Computed values

monoclinic HfO2 in P21/c, Sr on Hf's site next to a vacancy of O, charge -1, spin 1/2, on the O site with 3 Hf at a mean 2.08 Å, about C1 symmetry, nucleus: Sr with 6 O at 2.27 to 2.54 Å, part of the defect, 3.74 Å from the atom with the most spin / HSE06 hybrid DFT (remark: the isotropic part lacks core polarization) / principal ⁸⁷Sr hyperfine value (smallest in size) -54.2 MHz / principal ⁸⁷Sr hyperfine value (middle in size) -54.6 MHz / principal ⁸⁷Sr hyperfine value (largest in size) -74.8 MHz
(2×1)-reconstructed Si(100) surface with each dimer atom capped by one H, C atom (in C5HCuF6O2; bonded to H and 2 C) of the adsorbed product of the step Si-H* + Cu(hfac)2 → Si-Cu(hfac)* + Hhfac, coverage 0.85 per nm² / r2SCAN ΔSCF on r2SCAN+rVV10 geometries (remark: not checked against measurements; the product may have lower forms) / core-level C 1s binding-energy shift (relative to C bonded to 4 H in gaseous CH4) -1.62 eV / initial-state part of the C 1s shift (relative to C bonded to 4 H in gaseous CH4) 1.07 eV / final-state (screening) part of the C 1s shift (relative to C bonded to 4 H in gaseous CH4) -2.69 eV
a shorted capacitor of polar (Pca21) HfO2 (111) between Ru(0001) electrodes, 6 cation planes thick, hcp Ru strained to fit the film, abrupt single-domain model, polarization counted from cubic fluorite, with 1/2 O removed and 1/2 N added for each outermost cation at its top interface, polarized away from the top interface, planes counted from the interface that the polarization points away from / r2SCAN+rVV10 (remark: not checked against measurements) / mean cation Bader charge in cation plane 1 2.53 e / mean cation Bader charge in cation plane 2 2.66 e / mean cation Bader charge in cation plane 3 2.66 e / mean cation Bader charge in cation plane 4 2.66 e / mean cation Bader charge in cation plane 5 2.66 e / mean cation Bader charge in cation plane 6 2.51 e
gaseous CoH2, name: cobalt dihydride / binary-encounter-Bethe (BEB) theory on G0W0 levels//ωB97X-D3(BJ) (remark: not checked against measurements) / peak total electron-impact ionization cross section 4.78 Å² / electron energy at the peak of the ionization cross section 74 eV
gaseous Co(CO)(NO)(py), name: carbonyl(nitrosyl)(pyridine)cobalt / ωB97M-V//ωB97X-D3(BJ) (remark: spin-contaminated) / change in the cation's energy on relaxing from the neutral's geometry -0.27 eV / change in the anion's energy on relaxing from the neutral's geometry -0.26 eV
monoclinic ZrO2 in P21/c, In on Zr's site, charge -1, no free-carrier scattering, 1e20 defects/cm³ / HSE06 (partly with r2SCAN force constants) + T-matrix and Boltzmann transport (remark: the same calculation in r2SCAN missed its lab check on dopants that give free carriers; the defect's scattering is probably a little low; the host's anharmonic force constants fit less well than usual) / mean phonon-defect scattering rate from the force-constant change alone (3 THz) 17 ns⁻¹ / mean phonon-defect scattering rate from the force-constant change alone (4 THz) 30 ns⁻¹ / mean phonon-defect scattering rate from the force-constant change alone (6 THz) 27 ns⁻¹
amorphous 2:3:1 indium-gallium-zinc oxide, O atom (bonded to 1 In and 2 Ga at 1.84 to 2.08 Å), defect-free, quenched sample 5 / r2SCAN meta-GGA (remark: such values missed their lab check; a learned potential made the glass) / quadrupole coupling C_Q of ¹⁷O 3.05 MHz / field-gradient asymmetry η 0.80
amorphous In-Ga oxide (In:Ga = 1:5), 14 O atoms (those within 4 Å of the defect) at interstitial H (charge -1; as H on metal; nearest metals Ga at 1.5 Å, In at 2.5 Å, Ga at 2.8 Å, Ga at 2.9 Å and Ga at 3.2 Å) / r2SCAN meta-GGA (remark: not checked against measurements; a learned potential made the glass; usually not the lowest form at this charge; without the cell's charged background, about 0.2 eV higher per unit of positive charge) / mean initial-state O 1s binding-energy shift (relative to the same atoms without the defect) -0.02 eV
single Co adatom on Sn-substituted Al(111) (Sn in 1/4 of the top layer) / r2SCAN+rVV10 (remark: functionals disagree on its spin; the added element's arrangement is assumed) / distance to the nearest Al atom (at the easiest hop's saddle) 2.25 Å / height above the clean surface's outermost atom (at the easiest hop's saddle) 0.56 Å / magnitude of its Hirshfeld spin moment (at the easiest hop's saddle) 1.62 μB
Si-N bond scission by aqueous HF in Si(NH2)2(OH)-NHSiH3 (a model cluster for Si3N4), 4 further explicit waters, etchant at 1 mol/L, associative path / LC-ωPBE-D3(BJ)/SMD//B3LYP-D4 (remark: this method missed its lab check; probably overstates the barrier, as another protonated group would leave first; ωB97M-V's Si-N barriers are far below those from measured etch rates) / Gibbs energy barrier at 25 °C (largest rise from the reactants or any minimum reached first) 51.5 kJ/mol / log10 of the Eyring rate per bond in s⁻¹ (25 °C, 1 mol/L of etchant) 3.8
SnF4(001), ligand transfer F* + TiCl4 → Cl* + TiFCl3, which hands Cl to a top Sn atom (originally bonded to 6 F; already with 2 Cl in place of as many F), 1.65 nm² cell / r2SCAN+rVV10 (remark: not checked against measurements) / adsorption energy before reaction (negative if bound) -0.43 eV / reaction energy (from the separated reactants to the separated products) 0.29 eV / reaction energy (from the separated reactants to the adsorbed products, before desorption) -0.13 eV / desorption energy of the gaseous product 0.42 eV
single Co adatom at a square-microfacet (A-type) step on the Zr(0001) surface / DFT (PBEsol) (remark: functionals disagree on its spin) / distance to the nearest Zr atom (at the step's foot) 2.43 Å / magnitude of its Hirshfeld spin moment (at the step's foot) 0.00 μB
rutile GeO2 in P4_2/mnm, Tc at the Ge position, net spin 2 μB at charge +1 and 3 μB at charge 0 / r2SCAN meta-GGA (remark: such energies were too low in their lab check) / vertical emission energy if radiative (electron capture at charge +1) 0.99 eV / vertical photoionization energy (electron release from charge 0) 2.50 eV / vertical photoionization energy (hole release from charge +1) 1.51 eV
amorphous In-Ga mixed oxide with a molar In-to-Ga ratio of 3:1, O atom (bonded to 4 In; 2.56 Å from the defect) at an O vacancy holding two H (charge 0; as two H on metals; the missing O was bonded to 4 In; nearest metals In at 2.2 Å, In at 2.2 Å, In at 2.2 Å, In at 2.4 Å and In at 3.7 Å) / r2SCAN meta-GGA (remark: not checked against measurements; a learned potential made the glass; with the core hole its sign may differ) / initial-state O 1s binding-energy shift (relative to its element's mean in the defect-free film) -0.12 eV / initial-state O 1s binding-energy shift (relative to the same atom without the defect) -0.04 eV
zincblende SZn in F-43m, Cl at the S position / r2SCAN meta-GGA / distance from the Cl atom to its nearest neighbour, Zn (charge -1) 2.34 Å / displacement of the Cl atom from the lattice site (charge -1) 0.88 Å
outdiffusion of nitrogen at the RuAl(100) surface with Al termination, the most weakly bound atom of an adsorbed layer of 5.6 N atoms/nm² (4 per cell), with the others left on the surface, from its most stable site 2.15 to 4.3 Å deep to that up to 2.15 Å deep / r2SCAN+rVV10 on rescaled rev-vdW-DF2 geometries (remark: not checked against measurements) / overall barrier (without zero-point energy) 2.01 eV
amorphous In-Zn oxide (In:Zn = 1:5), Zn atom (neighbours O at 1.87, 1.94, 1.95 and 2.41 Å; nearest metal Zn at 2.58 Å; 2.34 Å from the defect) at an O vacancy (charge +2; the missing O was bonded to 1 In and 3 Zn; nearest metals Zn at 2.2 Å, In at 2.3 Å, Zn at 2.3 Å, Zn at 2.5 Å and Zn at 3.3 Å) / r2SCAN meta-GGA (remark: such values missed their lab check; a learned potential made the glass) / quadrupole coupling C_Q of ⁶⁷Zn 42.0 MHz / field-gradient asymmetry η 0.66
the reaction Hf(MeCp)2N* + H* → Hf(MeCp)N* + MeCpH* on Hf/N-terminated HfN(100), MeCpH: 1-methylcyclopentadiene / harmonic transition-state theory on RPBE//rev-vdW-DF2 (remark: an adsorbate's ring lies on the surface, and has nearly left its metal; the saddle is only one stage's, and another may be higher; the barrier may be far too high, as the path may not begin at the reactant's lowest pose; DFT didn't follow the whole path) / log10 of the forward rate constant in s⁻¹ (200 °C, per site at unit coverages) -6.3 / log10 of the forward rate constant in s⁻¹ (300 °C, per site at unit coverages) -3.0 / log10 of the forward rate constant in s⁻¹ (400 °C, per site at unit coverages) -0.6
vacancy on an O site near the interface of nitrided SiO2 with Si(001), 0.1 Å into the amorphous SiO2 from interface 1, at a site bonded to 2 Si / TASK (remark: one site in one model; shallow levels aren't counted) / stable charge across the gap of Si 0.00 e
SiHCl3* dissociation to SiCl3* + H* on the (111) face of Si-terminated CoSi2 carrying 3.4 acetylacetonate per nm², 1.49 nm² cell, acac: acetylacetonate / r2SCAN+rVV10//rev-vdW-DF2 (remark: the same calculation in rev-vdW-DF2 missed its lab check on clean surfaces' barriers; the layer has a lower arrangement that the search missed; counts from the reactant's rearranged layer; the barrier may be too low, as DFT didn't follow the whole path; a lower path may have been missed) / energy of the transition state relative to the gas-phase reactant 2.00 eV
h-BN, defect pair of Si at the B position and Mg at the B position, at the measured lattice, charge +1, spin 1/2, about C1 symmetry, nucleus: Si with 4 N at 1.63 to 1.99 Å, part of the defect, 4.05 Å from the atom with the most spin / PBEsol on HSE06 geometries (remark: the isotropic part lacks core polarization) / isotropic ²⁹Si hyperfine coupling a -12.4 MHz / axial ²⁹Si hyperfine coupling b (A∥ = a + 2b) -3.14 MHz
Ru(0001) with 1 ML of H in fcc sites, C atom (bonded to 3 F, and to Ru of the surface) of intact adsorbed CF3, coverage 0.99 per nm² / r2SCAN+rVV10 (remark: at best metastable, as a reacted form is lower) / bond length C-F 1.35 Å / bond length C-Ru (to the surface) 2.14 Å / height above the adsorbate-free surface's top heavy atom 2.4 Å
the reaction NiH(tmeda)Cl* + H* → Ni(tmeda)Cl* + H2* on Al-terminated Ni2Al3(10-11), tmeda: tetramethylethylenediamine / harmonic transition-state theory on RPBE//rev-vdW-DF2 / log10 of the forward rate constant in s⁻¹ (200 °C, per site at unit coverages) -1.4 / log10 of the forward rate constant in s⁻¹ (300 °C, per site at unit coverages) 1.2 / log10 of the forward rate constant in s⁻¹ (400 °C, per site at unit coverages) 3.1 / log10 of the backward rate constant in s⁻¹ (300 °C, per site at unit coverages) 2.9
diamond (C), Ge–vacancy pair, charge +1, spin 1/2, about C2h symmetry, nucleus: Ge with 6 C at 2.02 to 2.04 Å, part of the defect, 2.02 Å from the atom with the most spin / r2SCAN on HSE06 geometries / net spin on the atom (in its Voronoi cell) -0.013 electrons
Ge(100)-2×1 with both atoms of every dimer capped by a single H, reaction Ge-H* + SiH3(NiPr2) → Ge-NiPr2* + SiH4 (ligand's swap with surface hydrogen), 1.28 nm² cell / rev-vdW-DF2//r2SCAN+rVV10 (remark: not checked against measurements) / adsorption energy before reaction (negative if bound) -0.44 eV / reaction energy (from the separated reactants to the separated products) 0.46 eV / reaction energy (from the separated reactants to the separated products, at the best site found) 0.09 eV / reaction energy (from the separated reactants to the adsorbed products, before desorption) 0.22 eV / desorption energy of the gaseous product 0.24 eV
Al3As4In in P-43m, Zr at the Al position, an ordered alloy / r2SCAN with HSE06 band edges + a polaron self-interaction correction (remark: this method missed its lab check on levels) / zero phonon line (hole capture at charge 0) 1.37 eV / relaxation energy (hole capture at charge 0) 0.12 eV / emission width at 300 K (hole capture at charge 0) 0.18 eV
rhenium at the Σ9 (114)[1-10] symmetric tilt grain boundary in bcc tungsten, substituting on the most compressed W site, one solute atom per 0.85 nm² / r2SCAN meta-GGA (remark: this method missed its lab check) / segregation energy from a substitutional site in bulk W (negative if bound) -0.77 eV
the aqueous cleavage of the Sn-O bond of Sn(OH)3-OSn(OH)2CH3 (a cluster model of a tin-oxo resist) by F⁻, 3 further explicit waters, etchant at 1 mol/L, a path on which the metal first binds the new group / ωB97M-V/SMD//B3LYP-D4 (remark: this method missed its lab check; includes the metal's uptake of water; the metal may hold too few waters; forms with a further bridge, which can be much lower, were left out) / Gibbs energy of the reactant complex relative to the separated reactants (25 °C) -48.9 kJ/mol / Gibbs energy of the second transition state relative to the separated reactants (Sn-O breaks, 25 °C) -29.4 kJ/mol / Gibbs energy of the product complex relative to the separated reactants (25 °C) -46.1 kJ/mol
initially bare α-Al2O3(0001), then modified (added HCl: 0.7 per nm²), recoil ejection of Cl from the surface, kick along the outward normal to the Cl atom, which has 1 Cl-Al bond to the surface and is outermost, 1.37 nm² cell at 0 K, one trajectory after a recoil of 6.718 eV / r2SCAN molecular dynamics / rise of the Cl (at 8.79 fs) 0.52 Å / rise of the Cl (at 19.29 fs) 1.06 Å / rise of the Cl (at 29.79 fs) 1.54 Å / rise of the Cl (at 41.79 fs) 2.03 Å / rise of the Cl (at 55.29 fs) 2.51 Å
HfZrO4 in Pc, Sr on Hf's site next to a vacancy of O, polar orthorhombic phase, Hf and Zr in alternate (001) planes, charge +1, spin 1/2, on the O site with 2 Hf and 1 Zr at a mean 2.11 Å, about C1 symmetry, nucleus: Zr with 7 O at 2.07 to 2.26 Å, 2.07 Å from the atom with the most spin / PBEsol on HSE06 geometries (remark: this charge is never the stable one; the isotropic part is numerically unsure by about 3 MHz; the isotropic part lacks core polarization) / isotropic ⁹¹Zr hyperfine coupling a 6.09 MHz
amorphous 2:1:1 indium-gallium-zinc oxide, metal atom (of those within 4 Å) whose 1s level changes most at interstitial H (charge +1) / LAK ΔSCF on r2SCAN geometries (remark: not checked against measurements; a learned potential made the glass; some sites include a lasting rearrangement of the glass) / scatter (1σ) of the core-level Ga 2p binding-energy shift (over 7 sites where that is Ga) 0.30 eV / scatter (1σ) of the core-level In 3d binding-energy shift (over 19 sites where that is In) 0.30 eV
amorphous 3:1:2 indium-gallium-zinc oxide, O atom (neighbours In at 2.05 Å (which has 5 O), In at 2.09 Å (6 O), In at 2.13 Å (6 O); 2.41 Å from the defect) at interstitial H (charge -1; as H on metal; nearest metals Zn at 1.7 Å, In at 1.9 Å, In at 2.2 Å, In at 2.8 Å and In at 3.2 Å) / r2SCAN meta-GGA (remark: not checked against measurements; a learned potential made the glass; usually not the lowest form at this charge; without the cell's charged background, about 0.2 eV higher per unit of positive charge; with the core hole its sign may differ) / initial-state O 1s binding-energy shift (relative to its element's mean in the defect-free film) -0.46 eV / initial-state O 1s binding-energy shift (relative to the same atom without the defect) -0.42 eV